First-principles data

MgHfTa2O8 (space group C2), uniaxial [001] strain of +0.5% by SevenNet-l3i5 (machine-learned potential) → energy relative to the unstrained cell 0.253 meV/atom, uniaxial stress, positive in tension 1.369 GPa
BaCaZr2O6 (space group Imm2), +1.5% shear strain between [001] and [010] by PBEsol → energy relative to the unstrained cell 0.802 meV/atom, shear stress 1.236 GPa
Ag3Cu3Sn2 (space group Pmm2), ε_biax = +0.75% in the (100) plane by LDA (remark: doubtful) → energy relative to the unstrained cell 0.558 meV/atom
tetragonal HfO2, uniaxial [100] strain of +0.8% by MACE-MPA-0 (machine-learned potential) → energy relative to the unstrained cell 0.407 meV/atom, uniaxial stress, positive in tension 1.422 GPa
Li2TaNbO6 (space group R-3), -4.5% biaxial strain in the (11-20) plane, other dimensions held by PET-MAD-S 1.6 (machine-learned potential) → energy relative to the unstrained cell 55.80 meV/atom, mean in-plane stress, positive in tension -20.86 GPa
Bi2RuFeO6 (space group R3), +2% biaxial strain in the (0001) plane by PET-OMat-S (machine-learned potential) → energy relative to the unstrained cell 6.833 meV/atom, mean in-plane stress, positive in tension 4.139 GPa
yavapaiite-type BaSnP2O8, uniaxial [001] strain of +0.8% by LDA (remark: doubtful: it includes the strain energy of another functional's geometry) → energy relative to the unstrained cell 0.798 meV/atom
InGaAlSb3 (space group P3m1), uniaxial [11-20] strain of +1.2% by PBE → energy relative to the unstrained cell 0.798 meV/atom, uniaxial stress, positive in tension 0.700 GPa